DFT results

| crystal | space group | case | functional | remark | result |
|---|---|---|---|---|---|
| gaseous TeH(tBu) | - | name: (tert-butyl)hydridotellurium | ωB97M-V//ωB97X-D3(BJ) | - | energy change on structural relaxation of the cation after vertical ionization -0.05 eV |
| MgF2 surface with (110) orientation | - | reaction Mg* + 2 F* + Al(CH3)3(g) → Mg vacancy + MgF(CH3)(g) + AlF(CH3)2(g) at a top Mg atom (originally bonded to 5 F), 1.58 nm² cell | rev-vdW-DF2//r2SCAN+rVV10 | r2SCAN+rVV10 missed its lab check on which materials etch | overall reaction energy per atom removed 5.28 eV |
| isolated neutral Co–In diatomic system | - | lowest electronic state found, spin-unrestricted | scalar-relativistic MP2 | unlike r2SCAN's | number of unpaired electrons (nα − nβ) at r = 0.8 Å 0.00; number of unpaired electrons (nα − nβ) at r = 1.3 Å 2; number of unpaired electrons (nα − nβ) at r = 1.5 Å 0.00 |
| cubic Al | Fm-3m, No. 225 | (111) cleavage through a layer of substitutional Mg on Al sites, 3.63 Mg per nm² or 1 per 4 primitive cells of the plane, neutral cell, cut between atomic planes 2.30 Å apart | r2SCAN+rVV10 on r2SCAN geometries | not checked against measurements | change in unrelaxed cleavage energy per Mg atom with respect to the pristine crystal -0.25 eV; critical stress σc for rigid cleavage, estimated at the r²SCAN peak-stress opening 12.8 GPa; peak traction change Δσ_max/σ_max,0 relative to the pure crystal (estimated at the r²SCAN peak opening) -8.2 % |
| amorphous InGaZnO_x (In/Ga/Zn molar ratio 3/1/1) | - | O atom (bonded to 3 In and 1 Ga; 3.62 Å from the defect) at an O vacancy (charge +2; the missing O was bonded to 2 In and 2 Zn; nearest metals In at 2.0 Å, Zn at 2.3 Å, Zn at 2.3 Å, In at 3.0 Å and Zn at 3.4 Å) | DFT (r2SCAN) | not checked against measurements; a learned potential made the glass; includes a lasting rearrangement of the glass; without the cell's charged background, about 0.2 eV higher per unit of positive charge; with the core hole its sign may differ | initial-state chemical shift of the O 1s binding energy from its mean in the defect-free film 0.44 eV; defect-induced initial-state shift in the O 1s binding energy of the same atom -0.12 eV |
| β-Ga2O3 | - | interstitial N (N_i), charge 0, spin 1/2, about C1 symmetry, nucleus: O with 3 Ga at 1.83 to 1.97 Å, 3.63 Å from the atom with the most spin | r2SCAN on HSE06 geometries | - | ¹⁷O CQ 4.71 MHz; ∫(ρ↑ − ρ↓) dV over the atom's Voronoi cell 0.012 electrons |
| amorphous In-Ga-Zn oxide (In:Ga:Zn = 1:1:2) | - | O atom (bonded to 1 In and 3 Zn; 3.83 Å from the defect) at an O vacancy (charge +2; the missing O was bonded to 1 In and 3 Zn; nearest metals Zn at 2.0 Å, Zn at 2.0 Å, Zn at 2.3 Å, In at 2.4 Å and In at 3.3 Å) | DFT (r2SCAN) | not checked against measurements; a learned potential made the glass; includes a lasting rearrangement of the glass; without the cell's charged background, about 0.2 eV higher per unit of positive charge; with the core hole its sign may differ | initial-state chemical shift of the O 1s binding energy from its mean in the defect-free film -0.18 eV; defect-induced initial-state shift in the O 1s binding energy of the same atom 0.18 eV |
| (11-20)-plane 180° domain wall of wz-Al0.917Gd0.083N | - | the armchair inversion boundary, one random arrangement of 240 sites | PBEsol on r2SCAN+rVV10 geometries | not checked against measurements | domain wall energy 239 mJ/m²; mean Eb for domain wall motion by one step, wall kept flat 252 mJ/m² |
| aqueous-phase conversion of [Ru(HO2)2(H2O)4]⁺ to [Ru(HO2)2(OH)(H2O)3] with release of H⁺ | - | ligand, in any protonation state: peroxide | PBE0-D3(BJ)/SMD//B3LYP-D4 with 12 explicit outer waters | the same calculation in ωB97M-V/SMD missed its lab check; the method's mean absolute error on like measurements is 2.2 log units | ionisation constant pKa at 25 °C 6.1 |
| reaction 7 AlH3(N(CH3)3)(g) + TiI4(g) → Al3Ti(s) + 4 AlH2I(g) + 7 N(CH3)3(g) + 13/2 H2(g) | - | - | ωB97M(2) with measured sublimation enthalpies and rev-vdW-DF2's formation energy of the solid | the same calculation in ωB97M-V missed its lab check | heat of reaction at 298 K (ΔH) 3.01 eV |
| gaseous Ga(SiCl3)Cl2 | - | name: dichloro(trichlorosilyl)gallium | ωB97M-V//ωB97X-D3(BJ) | not checked against measurements | vertical ionisation energy (VIE) 10.56 eV; adiabatic ionization energy 9.78 eV; vertical EA 0.90 eV; adiabatic electron affinity EA_ad 2.08 eV; VDE of the anion 3.21 eV |
| Heusler Ni2CuSb | - | r2SCAN structure | r2SCAN + Boltzmann transport with a constant mean free path | this method missed its lab check; the lattice has imaginary phonons at 295 K in one or more functionals | apparent carrier concentration from the magnitude of the mean Hall coefficient at 295 K 11.1 ×10²² cm⁻³; Hall mobility per nanometre of carrier mean free path (T = 295 K) 0.740 cm²/(V s) |
| α-quartz SiO2 | - | complex formed by P replacing Si and interstitial H (P_Si–H_i), in its lowest form at each charge | DD-r2SCAN | not checked against measurements | lowest principal value of the force dipole tensor at defect charge q = 0 (positive when it dilates the crystal) -6.1 eV; P2 (q = 0), elastic dipole tensor eigenvalue with P1 ≤ P2 ≤ P3 (positive for expansion) 4.0 eV; largest eigenvalue of the defect force-dipole tensor at charge 0 (positive when the defect expands the lattice) 4.9 eV |
| isolated neutral Ni–Tc diatomic system | - | lowest electronic state found | scalar-relativistic r2SCAN | - | excitation energy from the lowest to the next electron configuration found at 0.3 Å 0.54 eV; excitation energy from the lowest to the next electron configuration found at 0.4 Å 0.88 eV; excitation energy from the lowest to the next electron configuration found at 0.45 Å 0.61 eV; excitation energy from the lowest to the next electron configuration found at 0.5 Å 0.74 eV; excitation energy from the lowest to the next electron configuration found at 0.6 Å 0.32 eV; excitation energy from the lowest to the next electron configuration found at 0.7 Å 0.89 eV |
| a-TiO2 with an OH site density of 4.1 sites/nm² | - | reaction O-H* + MoO2(acac)2 → O-MoO2(acac)* + Hacac (MoO2(acac)2 = bis(acetylacetonato)dioxomolybdenum), 1.46 nm² cell, gas at 10 Pa | transition-state theory on optB88-vdW//r2SCAN+rVV10 | r2SCAN+rVV10 missed its lab check on sticking probabilities; a lower path may exist; a lower, reacted state exists; one patch of a glass that a learned potential made; the saddle may be that of another motion; with estimated vibrations | log10 of the site-normalised net rate (s⁻¹) at 150 °C, parallel reactions not considered 3.0; log10 of the site-normalised net rate (s⁻¹) at 250 °C, parallel reactions not considered 4.0; log10 of the site-normalised net rate (s⁻¹) at 350 °C, parallel reactions not considered 3.8; log10 of the site-normalised net rate (s⁻¹) at 450 °C, parallel reactions not considered 3.0 |
| orthorhombic Nb1 P1 S1 | Immm, No. 71 | r2SCAN structure, axes a < b < c | DFT-PBEsol | - | ballistic-limit conductance per cross-sectional area, current crossing the (111) plane 0.418 ×10¹⁵ S/m² |
| a-GaZnO (Ga:Zn = 1:1) | - | O atom (neighbours Ga at 1.77 Å (which has 3 O), Ga at 1.80 Å (4 O); 2.88 Å from the defect) at an O vacancy holding two H (charge 0; as two H on metals; the missing O was bonded to 2 Ga and 2 Zn; nearest metals Ga at 1.9 Å, Zn at 2.3 Å, Zn at 2.7 Å, Zn at 3.0 Å and Ga at 3.0 Å) | DFT (r2SCAN) | not checked against measurements; a learned potential made the glass; with the core hole its sign may differ | initial-state chemical shift of the O 1s binding energy from its mean in the defect-free film -1.04 eV; defect-induced initial-state shift in the O 1s binding energy of the same atom -0.83 eV |
| D0c Pt3Al | - | r2SCAN structure | HSE06 + Boltzmann transport with a constant relaxation time | the same calculation in r2SCAN missed its lab check on Hall coefficients for a constant mean free path; the lattice has imaginary phonons at 295 K in one or more functionals; the mean Hall coefficient's sign depends on the scattering that is assumed | ordinary RH at 295 K (H ∥ a, low-field limit, negative if electron-like) 0.682 ×10⁻¹⁰ m³/C; ordinary Hall resistivity per unit field ρH/B at 295 K for weak B along c (negative for electron-like conduction) 2.07 ×10⁻¹⁰ m³/C; directional mean of the ordinary Hall coefficient for ωcτ ≪ 1 at 295 K (RH < 0 for electrons) 1.15 ×10⁻¹⁰ m³/C |
| orthorhombic B2 La3 N4 | Immm, No. 71 | r2SCAN structure, axes a < b < c | DFT (r2SCAN) | - | ballistic-limit conductance per cross-sectional area, current crossing the (001) plane 0.127 ×10¹⁵ S/m²; ballistic-limit conductance per cross-sectional area, current crossing the (100) plane 0.211 ×10¹⁵ S/m²; ballistic-limit conductance per cross-sectional area, current crossing the (010) plane 0.177 ×10¹⁵ S/m²; ballistic-limit conductance per cross-sectional area, current crossing the (110) plane 0.195 ×10¹⁵ S/m²; ballistic-limit conductance per cross-sectional area, current crossing the (101) plane 0.203 ×10¹⁵ S/m²; ballistic-limit conductance per cross-sectional area, current crossing the (011) plane 0.165 ×10¹⁵ S/m² |
| tetragonal O4 Si1 Zr1 | I41/amd, No. 141 | Zr vacancy (VZr), in its lowest form at each charge | DFT (r2SCAN) | not checked against measurements | lowest eigenvalue of the elastic dipole tensor in charge state -2, with the Fermi level at the VBM (positive for lattice expansion) 1.7 eV; P2 (principal elastic dipole components ordered P1 ≤ P2 ≤ P3, positive = expansive), q = -2, EF = E_VBM 14.0 eV; P1 in the -2 charge state for EF = Ev (elastic dipole principal values ordered P1 ≥ P2 ≥ P3, positive for dilatation of the crystal) 15.2 eV |
| the aqueous cleavage of the Si-O bond of Si(OH)3-OB(OH)2 (a cluster model of borosilicate glass) by H3PO4 | - | 3 further explicit waters, etchant at 1 mol/L, associative path | ωB97M-V/C-PCM//B3LYP-D4 | this method missed its lab check; the change with temperature is unreliable | log₁₀(k_TST/s⁻¹) per bond (80 °C, [etchant] = 1 M) 2.7; log₁₀(k_TST/s⁻¹) per bond (160 °C, [etchant] = 1 M) 2.5 |
| solution-phase reaction HF + GeH(GeH3)(SiH3)2 → GeHF(GeH3)(SiH3) + SiH4 (solvent: water) | - | undissociated molecules at 1 mol/L in pure water, no explicit solvent | PBE0-D3(BJ)/SMD//B3LYP-D4 | checked against only a few measurements; the continuum hydrates HF too weakly | change in Gibbs energy on reaction at 25 °C -10.4 kJ/mol |
| H2O* → OH* + H* on O-precovered, Si-terminated tetragonal MoSi2(112) (12.1 O/nm²) | - | 1.24 nm² cell | harmonic transition-state theory on RPBE//rev-vdW-DF2 | the layer has a lower arrangement that the search missed; the surface itself rearranges; may include a further rebuilding of the surface; any barrier to entering the layer is left out | log10 of the reactive uptake coefficient at 300 °C, excluding site blocking by the layer -3.5 |
| gaseous TaCl3(NEtMe) | - | name: trichloro(ethylmethylamido)tantalum | ωB97M-V without VV10//ωB97X-D3(BJ) | not checked against measurements | isotropic static electronic polarizability 19.7 Å³ |
| *CH3C(O)NCH2 + *O → *CH3C(O)NCH + *OH on Ni(111) | - | - | r2SCAN+rVV10//rev-vdW-DF2 | the same calculation in rev-vdW-DF2 missed its lab check | Ea relative to separately adsorbed reactants 1.34 eV |
| hexagonal Ru | P63/mmc, No. 194 | hop of a single Pd impurity into an adjacent Ru vacancy, 2.7 Å jump with fractional vector 1, 1, 0 | RPBE + a wind-force scattering model | the same calculation in r2SCAN missed its lab check; its sign is often wrong in transition metals | electron-wind coefficient K = Z*_wind ρ for current along the jump (negative for a push along the electron flow) -32 μΩ cm |
| unsupported 8-cation-layer (101) slab cleaved from ferroelectric o-ZrO2 (Pca21) | - | polar axis c, with 1 × (O replaced by 2 Cl) on each face per 37 Å² cell, faces named by its polarization as cut | r2SCAN+rVV10 | not checked against measurements; the film left that phase as it relaxed, and what it became depends on the search | distance between cation planes 1 and 2, counting from the positively polarised side 1.538 Å; distance between cation planes 2 and 3, counting from the positively polarised side 2.081 Å; distance between cation planes 3 and 4, counting from the positively polarised side 1.604 Å; distance between cation planes 4 and 5, counting from the positively polarised side 2.053 Å; distance between cation planes 5 and 6, counting from the positively polarised side 1.604 Å; distance between cation planes 6 and 7, counting from the positively polarised side 2.081 Å |
| clean TiN(100) surface after uptake of 2.8 Cl atoms/nm² | - | reaction 1/2 Cl2(g) → Cl(surface), 0.71 nm² cell | RPBE//r2SCAN+rVV10 | not checked against measurements | mean ΔE_rxn from zero up to this coverage -2.15 eV; mean reaction energy between 1.4 nm⁻² and this coverage -2.03 eV |
| the reaction SiH2Cl2* → SiHCl2* + H* on Si-terminated PtSi(011) (axes b < a < c) | - | - | rev-vdW-DF2 | this method missed its lab check | activation energy from the adsorbed reactant 0.33 eV; ETS relative to the gas-phase reactant -0.03 eV |
| β-Si3N4(10-10) surface with 4.5 NH2 and 4.5 NH groups per nm² | - | Hf atom (bonded to 4 Cl, and to 2 N of the surface) of intact adsorbed HfCl4, coverage 0.76 per nm² | r2SCAN ΔSCF on r2SCAN+rVV10 geometries | its lab check passed, but had no case like this; its calibration, in a metal, may not carry over; less sure for a transition metal in a compound | Hf 4f7/2 core-level binding energy (CLBE, from the surface's pre-adsorption vacuum level, aligned to one measured peak) 21.13 eV |
| rearranged TaO2H⁺ → Ta(O)H + O⁺ (gas phase) | - | - | ωB97M-V//ωB97X-D3(BJ) | not checked against measurements; a ground state's spin is unsure | energy of dissociation at 0 K 13.06 eV |
| Si dangling orbital (•Si≡Ge2Si) in the near-interface region of HfO2/SiO2 on (001)-oriented Si0.75Ge0.25 strained to the Si lattice | - | 0.6 Å into the Si0.75Ge0.25 from interface 4, the lower (001) face of Si0.75Ge0.25 against SiO2, total charge 0, reaction: Si-H + H′2 → Si-H′ + HH′ | hybrid DFT (HSE06) | one path at one site in one model; this method missed its lab check | reaction energy 0.00 eV |